First-principles data

gas-phase oxidative addition Ir(acac)(cod) + H2O → IrH(acac)(cod)(OH), acac: acetylacetonate, cod: 1,5-cyclooctadiene; PW6B95-D3(BJ)//ωB97X-D3(BJ) (remark: the same calculation in ωB97M-V missed its lab check on transition metals' reaction enthalpies); heat of reaction ΔH at 298 K 49.8 kJ/mol
gas-phase reaction SiI3N(C(CH3)(NCH3))(CH3) → CH3NC(CH3)NCH2 + SiHI3; r2SCAN-D4//PBE0-D3(BJ) (remark: not checked against measurements); ΔH_rxn at 298 K 215.1 kJ/mol
gas-phase reaction Se(SiMe3)2 + NH3 → Se(SiMe3)(NH2) + SiHMe3; CCSD(T)//PBE0-D3(BJ) (remark: not checked against measurements); heat of reaction at 298 K (ΔH, negative if exothermic) 171.5 kJ/mol
gas-phase reaction RuHF2 → RuF + HF; PBE0-D3(BJ) (remark: not checked against measurements; spin-orbit coupling is treated only roughly); heat of reaction at 298 K (ΔH, negative if exothermic) 191.7 kJ/mol; entropy of reaction, ΔS_rxn (T = 298 K, P = 1 bar) 119 J/(mol K)
gas-phase ligand exchange between TaF5 and Al(C2H5)3 to form Ta(C2H5)F4 and Al(C2H5)2F; r2SCAN-D4//ωB97X-D3(BJ) (remark: not checked against measurements); heat of reaction ΔH at 298 K -40.3 kJ/mol
gas-phase reaction ZnH(NEt2) → ZnH2 + EtN=CHMe; r2SCAN-D4//PBE0-D3(BJ) (remark: not checked against measurements); heat of reaction at 298 K (ΔH, negative if exothermic) 103.4 kJ/mol
the gas-phase protolysis Cu(iPr-amd) + N2H4 → Cu(NH2NH) + HiPr-amd, HiPr-amd: N,N'-diisopropylacetamidine, iPr-amd: N,N'-diisopropylacetamidinate; ωB97M-V//ωB97X-D3(BJ) (remark: this method missed its lab check on transition metals' reaction enthalpies); heat of reaction ΔH at 298 K 76.4 kJ/mol; reaction Gibbs energy Δ_rG at 100 °C and 1 bar 68.9 kJ/mol; reaction Gibbs energy Δ_rG at 200 °C and 1 bar 66.4 kJ/mol; reaction Gibbs energy Δ_rG at 300 °C and 1 bar 63.8 kJ/mol; reaction Gibbs energy Δ_rG at 400 °C and 1 bar 61.1 kJ/mol
gas-phase ligand exchange between SiHCl3 and Al(C2H5)3 to form SiHCl2CH2CH3 and Al(C2H5)2Cl; ωB97M-V//ωB97X-D3(BJ) (remark: not checked against measurements); heat of reaction ΔH at 298 K -104.2 kJ/mol; reaction Gibbs energy Δ_rG at 100 °C and 1 bar -106.3 kJ/mol; reaction Gibbs energy Δ_rG at 200 °C and 1 bar -107.0 kJ/mol; reaction Gibbs energy Δ_rG at 300 °C and 1 bar -107.7 kJ/mol; reaction Gibbs energy Δ_rG at 400 °C and 1 bar -108.4 kJ/mol
gas-phase ligand exchange between GeCl4 and BH3 to form GeHCl3 and BH2Cl; PBE0-D3(BJ)//ωB97X-D3(BJ) (remark: not checked against measurements); heat of reaction ΔH at 298 K -43.4 kJ/mol
gas-phase reaction HfI4 + Si(OCH3)(OSiH3)3 → Hf(CH3O)I3 + SiI(OSiH3)3, second reactant: a molecular model of a methoxy group; surface modeled: silica; ωB97M-V//ωB97X-D3(BJ) (remark: not checked against measurements); heat of reaction ΔH at 298 K 11.1 kJ/mol; reaction Gibbs energy Δ_rG at 100 °C and 1 bar 6.6 kJ/mol; reaction Gibbs energy Δ_rG at 200 °C and 1 bar 5.1 kJ/mol; reaction Gibbs energy Δ_rG at 300 °C and 1 bar 3.5 kJ/mol; reaction Gibbs energy Δ_rG at 400 °C and 1 bar 1.9 kJ/mol
the gas-phase reaction SeH(SiMe3) → Se + SiHMe3; CCSD(T)//PBE0-D3(BJ) (remark: not checked against measurements); heat of reaction at 298 K (ΔH, negative if exothermic) 262.1 kJ/mol
gas-phase reaction Al(CH3CH(CH2)CH3)2Br → AlBr + CH3CH(CH3)CH2CH2CH(CH3)CH3; ωB97M-V//PBE0-D3(BJ) (remark: not checked against measurements); ΔH_rxn at 298 K 86.6 kJ/mol
gas-phase ligand exchange between BBr3 and AlH3 to form BHBr2 and AlH2Br; r2SCAN-D4//ωB97X-D3(BJ) (remark: not checked against measurements); heat of reaction ΔH at 298 K -100.0 kJ/mol
gas-phase reaction cyclo[CH(CH2CH3)CH2CH2CH2CH2CH2] → cyclo[CH2CH2CH2CH2CH2CH] + C2H5; ωB97M-V//PBE0-D3(BJ); ΔH_rxn at 298 K 364.4 kJ/mol
the gas-phase reaction NH3 + Si(OH)(OSiH3)3 → H2O + Si(NH2)(OSiH3)3, second reactant: a molecular model of a lone silanol; surface modeled: silica; PBE0-D3(BJ)//ωB97X-D3(BJ) (remark: not checked against measurements); heat of reaction ΔH at 298 K 39.9 kJ/mol
gas-phase reaction CoCp2 + H2O → CoCp(OH) + CpH; PBE0-D3(BJ) (remark: not checked against measurements; a ground state's spin is unsure); heat of reaction at 298 K (ΔH, negative if exothermic) 93.2 kJ/mol; entropy of reaction, ΔS_rxn (T = 298 K, P = 1 bar) 57 J/(mol K)